First-principles data

| Formula | Space group | System | Method | Remark | Result |
|---|---|---|---|---|---|
| gas-phase reaction HCl + Si(NH2)(OSiH3)3 → NH3 + SiCl(OSiH3)3 | - | second reactant: a molecular model of an amino group on oxide; surface modeled: silicon oxynitride | ωB97X-D3(BJ) | - | activation entropy at 298 K and 1 bar (from separated reactants, singlet path) -178.2 J/(mol K); zero-point contribution to the activation enthalpy (from separated reactants, singlet path) 23.3 kJ/mol |
| SnO<sub>2</sub> (P42/mnm) heavily doped with Sb to 1.7×10²¹ cm⁻³ (6.25% substitution of Sn) | - | neutral dopants in a periodic supercell, undoped r2SCAN lattice parameters, without SOC | HSE06 on r2SCAN geometries | this method missed its lab check | calculated change in the band gap on doping (between the host-like band edges) -0.344 eV |
| loss of H⁻ from CH<sub>3</sub>CHF<sub>2</sub> on gas-phase electron attachment to leave neutral CHF<sub>2</sub>CH<sub>2</sub> | - | parent molecule: 1,1-difluoroethane | PBE0-D3(BJ)//ωB97X-D3(BJ) | not checked against measurements | thermochemical threshold energy at 0 K 3.72 eV |
| amorphous Si<sub>3</sub>N<sub>4</sub> film surface with NH<sub>2</sub> and NH site densities of 4.3 and 4.3 nm⁻², respectively | - | reaction [C5HF6O2]* + Mo(CO)6 → [C5HF6O2]Mo(CO)5* + CO at a full inhibitor layer of hexafluoroacetylacetone (enol) (bound by Hhfac + NH2* → C5HO2F6* + NH3; 1.7 per nm²), less one molecule per cell,, 1.16 nm² supercell, gas pressure 10 Pa | transition-state theory on optB88-vdW//r2SCAN+rVV10 | not checked against measurements; its edge-sharing tetrahedra may be unusually reactive; one patch of a glass that a learned potential made; the slab has a lower form; with estimated vibrations | log10 of the net rate per site in s⁻¹, ignoring competing reactions (150 °C) -7.5; log10 of the net rate per site in s⁻¹, ignoring competing reactions (250 °C) -6.0; log10 of the net rate per site in s⁻¹, ignoring competing reactions (350 °C) -4.9 |
| hexagonal ruthenium | P6<sub>3</sub>/mmc | (40-41) face, vicinal, unreconstructed, terrace plane: (10-10), terrace termination: short d<sub>12</sub>, edge termination: lowest PBEsol energy, min. CN: 8 (Ru) | GGA-PBEsol | not checked against measurements | surface energy 3.46 J/m² |
| gas-phase negative ion formation via e⁻ + FeBr<sub>2</sub> → FeBr⁻ + Br | - | - | B2GP-PLYP-D3(BJ)//ωB97X-D3(BJ) | not checked against measurements | thermochemical threshold energy at 0 K 2.47 eV |
| gaseous TaCl5(PH3) | - | name: pentachloro(phosphine)tantalum | binary-encounter-Bethe (BEB) theory on Hartree-Fock orbitals with an ωB97M-V threshold | not checked against measurements; Hartree-Fock's electronic state may differ from DFT's | electron-impact ionization rate coefficient (Maxwellian electrons, kT = 2 eV) 3.3e-16 m³/s; electron-impact ionization rate coefficient (Maxwellian electrons, kT = 3 eV) 3.5e-15 m³/s; electron-impact ionization rate coefficient (Maxwellian electrons, kT = 5 eV) 2.7e-14 m³/s; electron-impact ionization rate coefficient (Maxwellian electrons, kT = 10 eV) 1.5e-13 m³/s |
| 5-layer stack of WS2 in AbA BaB AcA CaC AcA stacking | - | stacking written from the bottom layer up, anion sites capitalized | rev-vdW-DF2 with spin-orbit coupling | not checked against measurements | mean electrostatic potential at layer 2's atoms minus layer 1's (from the bottom) 8.3 mV; mean electrostatic potential at layer 3's atoms minus layer 2's (from the bottom) -60.1 mV; mean electrostatic potential at layer 4's atoms minus layer 3's (from the bottom) -1.1 mV; mean electrostatic potential at layer 5's atoms minus layer 4's (from the bottom) -8.1 mV |
| TiO<sub>2</sub> (structure type: anatase) | - | pseudomorphic (101) layer, biaxial strain ε<sub>∥</sub> = +1%, C2/m, indexed on the ideal anatase cell | r2SCAN+rVV10 | not checked against measurements | lattice constant a 3.751 Å; lattice constant b 3.813 Å; lattice constant c 9.596 Å; volume per formula unit 34.31 Å³; largest deviation of a cell angle from 90° 0.8 degrees |
| amorphous InZnO_x (In/Zn = 1/3) | - | In atom (bonded to 5 O at 2.00 to 2.25 Å), melt-quench model no. 2, without defects | LAK on r2SCAN geometries | such values missed their lab check, which had only other elements; a learned potential made the glass | quadrupole coupling C_Q of ¹¹⁵In -311 MHz |
| the gas-phase dissociative electron attachment e⁻ + InH(OiPr) → In(OiPr)⁻ + H | - | - | PBE0-D3(BJ)//ωB97X-D3(BJ) | not checked against measurements | thermochemical threshold energy at 0 K 0.61 eV |
| amorphous Al2O3 with 7.2 OH per nm² | - | reaction [C2H3O2]* + Mo(cht)(CO)3 → [C2H3O2]Mo(cht)(CO)2* + CO (Mo(cht)(CO)3 = tricarbonyl(cycloheptatriene)molybdenum) at a full inhibitor layer of acetic acid (bound by AcOH + OH* → C2H3O2* + H2O; 5.4 per nm²), 1.11 nm² cell | rev-vdW-DF2//r2SCAN+rVV10 | not checked against measurements; one patch of a glass that a learned potential made; the reference layer relaxed to a lower form; the slab has a lower form | reaction energy (from the separated reactants to the adsorbed products) 0.65 eV; reaction energy (from the separated reactants to the separated products) 0.88 eV |
| the gas-phase reaction Zn(NEt2)2 → Zn(NHEt)(NEt2) + C2H4 | - | - | r2SCAN-D4//PBE0-D3(BJ) | not checked against measurements | reaction enthalpy at 298 K 90.0 kJ/mol |
| amorphous HfO<sub>2</sub> surface with an OH density of 6.7 nm⁻² | - | reaction Hf(NMe2)4 → HfC8H24N4(H)* (in which the surface's O-H bond parts, with what it took from the surface in brackets; Hf(NMe2)4 = tetrakis(dimethylamido)hafnium) at a full inhibitor layer of pivalic acid (bound by tBuCOOH + OH* → C5H9O2* + H2O; 3.3 per nm²), less one molecule per cell,, 1.19 nm² supercell, gas pressure 10 Pa | transition-state theory on optB88-vdW//r2SCAN+rVV10 | not checked against measurements; an unconfirmed saddle; one patch of a glass that a learned potential made; with estimated vibrations | log10 of the rate constant of the reaction from the adsorbed state in s⁻¹ (250 °C) 2.8 |
| gas-phase dissociative ionization e⁻ + LaCp → La + Cp⁺ + 2 e⁻ | - | - | CCSD(T)//ωB97X-D3(BJ) | not checked against measurements; a ground state's spin is unsure; spin-contaminated; an atom's spin-orbit lowering may be too small | thermochemical threshold energy at 0 K 12.49 eV |
| amorphous InZnO_x (In/Zn = 1/1) | - | O atom (bonded to 3 In and 1 Zn at 1.95 to 2.31 Å), melt-quench model no. 3, without defects | LAK on r2SCAN geometries | such values missed their lab check; a learned potential made the glass | quadrupole coupling C_Q of ¹⁷O 1.83 MHz |
| Ca-doped tetragonal (P42/nmc) ZrO<sub>2</sub> with Ca on 3.12% of cation sites and compensating vacancies on 1.56% of O sites | - | ε<sub>xx</sub> = ε<sub>yy</sub> = -2% referred to the polar phase's (001) plane, this phase's own lowest-energy orientation, one SQS realization, Zr<sub>31</sub>CaO<sub>63</sub> | r2SCAN+rVV10 | - | density 6.116 g/cm³; effective polar phonon frequency 244 cm-1 |
| alpha-quartz silica | P3<sub>2</sub>21 | F<sub>O</sub>–V<sub>Si</sub> pair, energetically preferred configuration in each charge state | HSE | not checked against measurements | transition level above valence band (+1/0) 2.66 eV; pressure coefficient of the transition level's height above the valence band (+1/0) 75 meV/GPa; pressure coefficient of the transition level's depth below the conduction band (+1/0) 30 meV/GPa |
| CH<sub>3</sub>N(CH<sub>2</sub>)CH<sub>2</sub>CHN(CH<sub>2</sub>)CH<sub>3</sub>* fragmentation step giving CH<sub>3</sub>NCH<sub>2</sub>CHN(CH<sub>2</sub>)CH<sub>3</sub>* + CH<sub>2</sub>* on a CoSi(100) slab with an Co/Si mixed termination | - | - | r2SCAN+rVV10//rev-vdW-DF2 | not checked against measurements; the slab's lower magnetic state isn't used | reaction energy (each species adsorbed separately) -0.27 eV |
| amorphous GaZnO_x (Ga/Zn = 2/1) | - | H atom (neighbours Ga at 1.54 Å (which has 4 O); nearest O at 2.58 and 2.59 Å) at an O vacancy holding one H (charge -1; as H on metal; the missing O was bonded to 3 Ga; nearest metals Ga at 1.4 Å, Ga at 1.6 Å, Ga at 2.2 Å, Ga at 3.4 Å and Zn at 3.4 Å) | HSE06 on r2SCAN geometries | such values missed their lab check, which had only other elements; a learned potential made the glass; metals trap two of the electrons, and in HSE06 such forms are almost never as stable as charge +1 | quadrupole coupling C_Q of ²H 0.078 MHz; field-gradient asymmetry η 0.01 |
| SiO2 on GaN(1-100) | - | O atom (bonded to 2 Si at 1.61 Å with an angle of 119°; 1.6 Å into the amorphous SiO2 from the interface) in a stack | HSE | one small model of the interface | intrinsic-atomic-orbital (IAO) charge of O (ground state) -0.91 e |
| splitting of CH<sub>3</sub>OH* into co-products CH<sub>3</sub>* and OH* on the (211) face of iridium | - | - | rev-vdW-DF2 | not checked against measurements | reaction energy (each species adsorbed separately) -1.19 eV |
| hexagonal tantalum nitride | P-6m2 | WC-type, (10-10)[-12-10] shear, other stress components relaxed | r²SCAN | this method missed its lab check | ideal shear strength (first peak of the true stress) 45.2 GPa; ratio of the ideal strength to the shear modulus 0.197 |
| tetragonal CuAuSn | I4/mmm | r2SCAN-relaxed structure | PBEsol + Boltzmann transport with a constant relaxation time | the same calculation in r2SCAN missed its lab check on Hall coefficients for a constant mean free path | ordinary weak-field Hall coefficient at 295 K (negative if electron-like) (field along a) -0.852 ×10⁻¹⁰ m³/C; ordinary weak-field Hall coefficient at 295 K (negative if electron-like) (field along c) -0.527 ×10⁻¹⁰ m³/C; ordinary weak-field Hall coefficient at 295 K (negative if electron-like) (averaged over directions) -0.744 ×10⁻¹⁰ m³/C |
| OH-terminated amorphous InGaZnO<sub>4</sub> (6.9 OH nm⁻²) | - | surface Ga atom (bonded to 3 O, and to O of the adsorbate; 1.0 Å below the adsorbate-free surface's top heavy atom) beside adsorbed atomic O, coverage = 0.86/nm2 | PBEsol ΔSCF on r2SCAN+rVV10 geometries | its lab check passed, but had no case like this; one small patch, and a learned potential made the glass; the surface is metastable, as it has a lower form; a bond of the surface opens | core-level Ga 2p3/2 binding-energy shift (relative to the substrate's own line) 0.42 eV |
| O-vacancy defect in a-In-Ga-Zn-O of metal composition In:Ga:Zn = 2:1:1 (atomic) | - | averaged across sites | DD-PBE0 | a learned potential made the glass; may be too deep; leaves out levels buried in the valence band, so may be too shallow; some of its traps are shallow in r2SCAN, and may ionise in a larger cell | filled Kohn-Sham defect level relative to the conduction band minimum (charge 0) -2.03 eV |
| wurtzite-type Al<sub>0.75</sub>Sc<sub>0.25</sub>N doped with zinc on 2.08% of the cation sites and oxygen on 2.08% of the anion sites | - | cell and ions relaxed to zero stress, single Al<sub>35</sub>Sc<sub>12</sub>ZnN<sub>47</sub>O SQS cell | r2SCAN+rVV10 | this method missed its lab check | electromechanical coupling kt² 16.1 % |
| H-decorated Si dangling bond with one back bond each to Ge, O and Si near the interface of the HfO<sub>2</sub>/SiO<sub>2</sub> stack with Si<sub>0.5</sub>Ge<sub>0.5</sub>(001) coherently strained to Si | - | distance into Si<sub>0.5</sub>Ge<sub>0.5</sub> from interface 1: 0.6 Å (upper (001) face of Si<sub>0.5</sub>Ge<sub>0.5</sub>, SiO<sub>2</sub> overlayer) | HSE | one site in one model; a lower structure may be missing; this method missed its lab check | binding energy (positive if bound) relative to interstitial H 6.7 Å into the Si0.5Ge0.5 (Fermi level at mid-gap of Si0.5Ge0.5) 2.65 eV; binding energy (positive if bound) relative to interstitial H 6.7 Å into the Si0.5Ge0.5 (Fermi level at the CBM of Si0.5Ge0.5) 2.28 eV |
| CH<sub>3</sub>CH<sub>2</sub>CH<sub>2</sub>_ad → CH<sub>3</sub>CH<sub>2</sub>CH_ad + H_ad on IrSi (011) (Si-terminated, axes b < a < c) | - | - | optB88-vdW//rev-vdW-DF2 | not checked against measurements | reaction energy (each species adsorbed separately) 0.67 eV |
| glassy In<sub>2</sub>O<sub>3</sub> | - | In atom (neighbours O at 2.12, 2.14, 2.18, 2.21, 2.22 and 2.29 Å; nearest metal In at 3.00 Å; 4.63 Å from the defect) at an O vacancy holding one H (charge 0; as H on metal; the missing O was bonded to 3 In; nearest metals In at 1.6 Å, In at 2.1 Å, In at 2.4 Å, In at 3.1 Å and In at 3.8 Å) | r²SCAN | not checked against measurements; a learned potential made the glass; this method's Ga and In couplings were 30 to 70% too small in two measured radicals; the isotropic part lacks core polarization; this form is never the stable one in HSE06 | isotropic ¹¹⁵In hyperfine coupling 93.0 MHz; principal ¹¹⁵In hyperfine value (smallest in size) 89.0 MHz; principal ¹¹⁵In hyperfine value (middle in size) 89.0 MHz; principal ¹¹⁵In hyperfine value (largest in size) 102 MHz |
| an intermediate of the gas-phase silylation Rh(hfac)(CO)2 + Si2H6 → Rh(SiH3)(CO)2 + SiH3OC(CF3)(CHC(CF3)(O)) | - | singlet, whose only reacting bonds are the old Rh-O and the new Rh-Si; hfac: hexafluoroacetylacetonate | r2SCAN-D4//ωB97X-D3(BJ) | not checked against measurements | enthalpy at 298 K relative to the separated reactants -41.9 kJ/mol |
| O-site Cl in amorphous In-Ga mixed oxide ([In]:[Ga] = 2:1) | - | relative to half a molecule each of Cl<sub>2</sub> and O<sub>2</sub>, electron chemical potential at the CBM, O site with original nearest neighbours Ga at 1.86, 1.94 Å and In at 2.26 Å | DD-PBE0 | a learned potential made the glass; not checked against measurements; one site in one model; includes a lasting rearrangement of the glass | formation energy (charge -1) 3.50 eV |